{"compound": "rhombohedral NiCdFr2F6", "space_group": "R-3m, #166", "method": "r2SCAN+U", "ρ_calc [g cm⁻³]": 6.87, "E_hull (compound itself excluded from the hull) [meV atom⁻¹]": 1}
{"compound": "cubic LiCs7Si8", "space_group": "Pa-3, #205", "method": "r²SCAN", "ρ_calc [g cm⁻³]": 3.19, "atomization energy per atom [eV per atom]": 2.92}
{"compound": "MnRuOCl4", "space_group": "C2/c", "method": "r2SCAN+U", "ρ_calc [g cm⁻³]": 3.58}
{"compound": "trigonal Ag5Tl2O6", "space_group": "P-31m, #162", "method": "r²SCAN", "ρ_calc [g cm⁻³]": 8.90, "E_hull (compound itself excluded from the hull) [meV atom⁻¹]": 20, "atomization energy per atom [eV per atom]": 3.11, "density of states at the Fermi level [per eV per atom]": 0.57}
{"compound": "tetragonal WVCrO6", "space_group": "P42nm, #102", "method": "r²SCAN", "ρ_calc [g cm⁻³]": 6.77, "E_hull (compound itself excluded from the hull) [meV atom⁻¹]": -2, "atomization energy per atom [eV per atom]": 6.16}
{"compound": "monoclinic LaSbOSe2", "space_group": "P2/c, #13", "method": "r²SCAN", "ρ_calc [g cm⁻³]": 5.68, "E_hull (compound itself excluded from the hull) [meV atom⁻¹]": -32, "atomization energy per atom [eV per atom]": 4.75}
{"compound": "CsCuH4", "space_group": "I4/mcm", "method": "r²SCAN", "ρ_calc [g cm⁻³]": 3.09, "atomization energy per atom [eV per atom]": 2.29}
{"compound": "monoclinic FeBiLaKO6", "space_group": "C2/m, #12", "method": "r2SCAN+U", "ρ_calc [g cm⁻³]": 6.71, "E_hull (compound itself excluded from the hull) [meV atom⁻¹]": 23}
{"compound": "EuNiGe", "space_group": "Pnma", "method": "r²SCAN", "ρ_calc [g cm⁻³]": 7.47, "E_hull (compound itself excluded from the hull) [meV atom⁻¹]": 80, "atomization energy per atom [eV per atom]": 4.12, "density of states at the Fermi level [per eV per atom]": 0.92}
{"compound": "Sr2Co2O5", "space_group": "Pbam", "method": "r2SCAN+U", "ρ_calc [g cm⁻³]": 5.39, "E_hull (compound itself excluded from the hull) [meV atom⁻¹]": 52}
{"compound": "hexagonal HgSe", "space_group": "P6422, #181", "method": "GGA-PBE", "ρ_calc [g cm⁻³]": 8.51, "E_hull (compound itself excluded from the hull) [meV atom⁻¹]": 96, "atomization energy per atom [eV per atom]": 1.52, "density of states at the Fermi level [per eV per atom]": 0.03, "lab value": "HgSe (F-43m): density = 8.25 g/cm³ (300 K), cohesive energy = 1.82 eV per atom (298 K)"}
{"compound": "monoclinic FeSrTeO6", "space_group": "C2, #5", "method": "r2SCAN+U", "ρ_calc [g cm⁻³]": 4.93, "E_hull (compound itself excluded from the hull) [meV atom⁻¹]": 17}